First-principles data

| Compound | Symmetry | System | Theory | Result |
|---|---|---|---|---|
| carbon dioxide-III | - | +2.25% isotropic strain within the (010) plane | rVV10 | E(ε) − E(0) 0.736 meV per atom; average of the two in-plane principal stresses (tension taken as positive) 0.349 GPa |
| BeNaAgSiSe₄ | No. 5 | - | HSE06 | V/N 23.1 Å³/atom |
| Na₂ZnSnSe₄ | No. 121 | external pressure of 4 GPa | r²SCAN | calculated E_gap 1.84 eV |
| WFeNi₆ | No. 123 | - | PET-OMat-S (machine-learned potential) | stiffness matrix element C44 127.7 GPa; Poisson's ratio (Voigt–Reuss–Hill average) 0.313; aggregate compressional wave velocity VP 5.574 km s⁻¹; S-wave velocity of the polycrystalline material 2.908 km s⁻¹; Debye characteristic temperature from elastic data 428.7 K |